Formula & Symmetry & Case & Method & Result \\
\hline
GaSCl & R3m, No. 160 & fixed AlSCl cell & rev-vdW-DF2 & elastic stiffness constant C$_{33}$ 34.64 GPa; elastic stiffness constant C$_{44}$ 7.17 GPa; ν$_{VRH}$ 0.265 \\
Co$_4$Ga$_3$Al & R$\bar{3}$m, No. 166 & - & GGA-PBEsol & elastic stiffness constant C$_{33}$ 378.6 GPa; elastic stiffness constant C$_{44}$ 75.33 GPa; ν$_{VRH}$ 0.309; longitudinal acoustic velocity (polycrystalline average) 6.070 km s⁻¹; polycrystalline shear wave velocity 3.190 km s⁻¹; Debye temperature Θ$_D$ from the average sound velocity 472.0 K \\
MgCdSe$_2$ & P$\bar{4}$m2, No. 115 & - & GGA-PBEsol & elastic stiffness constant C$_{33}$ 59.45 GPa; elastic stiffness constant C$_{44}$ 21.92 GPa; ν$_{VRH}$ 0.363; longitudinal acoustic velocity (polycrystalline average) 3.942 km s⁻¹; polycrystalline shear wave velocity 1.828 km s⁻¹; Debye temperature Θ$_D$ from the average sound velocity 204.2 K \\
Ca$_2$YS$_3$ & P$\bar{3}$m1, No. 164 & - & HSE06 hybrid DFT & elastic stiffness constant C$_{33}$ 124.2 GPa; elastic stiffness constant C$_{44}$ 59.64 GPa; ν$_{VRH}$ 0.222; longitudinal acoustic velocity (polycrystalline average) 6.437 km s⁻¹; polycrystalline shear wave velocity 3.847 km s⁻¹; Debye temperature Θ$_D$ from the average sound velocity 451.5 K \\
Co$_2$Al$_3$ & P$\bar{3}$m1, No. 164 & - & GGA-PBEsol & elastic stiffness constant C$_{33}$ 310.9 GPa; elastic stiffness constant C$_{44}$ 81.43 GPa; ν$_{VRH}$ 0.263; longitudinal acoustic velocity (polycrystalline average) 7.274 km s⁻¹; polycrystalline shear wave velocity 4.124 km s⁻¹; Debye temperature Θ$_D$ from the average sound velocity 576.1 K \\
Ba$_6$Bi$_3$N$_2$ & I4/mmm, No. 139 & - & GGA-PBEsol & elastic stiffness constant C$_{33}$ 47.23 GPa; elastic stiffness constant C$_{44}$ 8.47 GPa; ν$_{VRH}$ 0.358; longitudinal acoustic velocity (polycrystalline average) 2.650 km s⁻¹; polycrystalline shear wave velocity 1.246 km s⁻¹; Debye temperature Θ$_D$ from the average sound velocity 126.6 K \\
hcp krypton & - & under an applied pressure of 1.5 GPa & rVV10 & elastic stiffness constant C$_{33}$ 26.97 GPa; elastic stiffness constant C$_{44}$ 5.18 GPa; ν$_{VRH}$ 0.318 \\
YCuSi & P6$_3$/mmc, No. 194 & - & GGA-PBEsol & elastic stiffness constant C$_{33}$ 113.5 GPa; elastic stiffness constant C$_{44}$ 68.47 GPa; ν$_{VRH}$ 0.245; longitudinal acoustic velocity (polycrystalline average) 5.833 km s⁻¹; polycrystalline shear wave velocity 3.390 km s⁻¹; Debye temperature Θ$_D$ from the average sound velocity 427.2 K \\
Y3Ru2Sn & P4/mmm & - & HSE06 hybrid DFT & elastic stiffness constant C$_{33}$ 115.5 GPa; elastic stiffness constant C$_{44}$ 47.90 GPa; ν$_{VRH}$ 0.304; longitudinal acoustic velocity (polycrystalline average) 4.529 km s⁻¹; polycrystalline shear wave velocity 2.403 km s⁻¹; Debye temperature Θ$_D$ from the average sound velocity 286.9 K \\
Mo$_2$CrNbN$_4$ & P$\bar{3}$m1, No. 164 & - & GGA-PBEsol & elastic stiffness constant C$_{33}$ 799.4 GPa; elastic stiffness constant C$_{44}$ 239.7 GPa; ν$_{VRH}$ 0.236; longitudinal acoustic velocity (polycrystalline average) 8.885 km s⁻¹; polycrystalline shear wave velocity 5.221 km s⁻¹; Debye temperature Θ$_D$ from the average sound velocity 811.7 K \\
Ba2RuMgN & P4/mmm & - & GGA-PBEsol & elastic stiffness constant C$_{33}$ 259.0 GPa; elastic stiffness constant C$_{44}$ 24.33 GPa; ν$_{VRH}$ 0.298; longitudinal acoustic velocity (polycrystalline average) 4.079 km s⁻¹; polycrystalline shear wave velocity 2.187 km s⁻¹; Debye temperature Θ$_D$ from the average sound velocity 248.0 K \\
boron trichloride & P6$_3$/m, No. 176 & under an applied pressure of 8 GPa & PBEsol+D3 & elastic stiffness constant C$_{33}$ 82.21 GPa; elastic stiffness constant C$_{44}$ 15.35 GPa; ν$_{VRH}$ 0.294 \\
CaNb2In4 & I4/mmm & - & HISS & elastic stiffness constant C$_{33}$ 216.7 GPa; elastic stiffness constant C$_{44}$ 60.41 GPa; ν$_{VRH}$ 0.243; longitudinal acoustic velocity (polycrystalline average) 4.923 km s⁻¹; polycrystalline shear wave velocity 2.869 km s⁻¹; Debye temperature Θ$_D$ from the average sound velocity 338.1 K \\
LuSc$_2$ZnN & P4/mmm, No. 123 & - & GGA-PBEsol & elastic stiffness constant C$_{33}$ 229.5 GPa; elastic stiffness constant C$_{44}$ 77.55 GPa; ν$_{VRH}$ 0.216; longitudinal acoustic velocity (polycrystalline average) 5.622 km s⁻¹; polycrystalline shear wave velocity 3.383 km s⁻¹; Debye temperature Θ$_D$ from the average sound velocity 430.2 K \\
Zr₂V₄TaMoGe₄ & I4mm, #107 & - & r2SCAN meta-GGA & elastic stiffness constant C$_{33}$ 346.6 GPa; elastic stiffness constant C$_{44}$ 90.24 GPa; ν$_{VRH}$ 0.319; longitudinal acoustic velocity (polycrystalline average) 5.775 km s⁻¹; polycrystalline shear wave velocity 2.979 km s⁻¹; Debye temperature Θ$_D$ from the average sound velocity 396.0 K \\
indium monosulfide & P$\bar{3}$m1, No. 164 & - & PBEsol+D3 & elastic stiffness constant C$_{33}$ 36.05 GPa; elastic stiffness constant C$_{44}$ 17.75 GPa; ν$_{VRH}$ 0.261 \\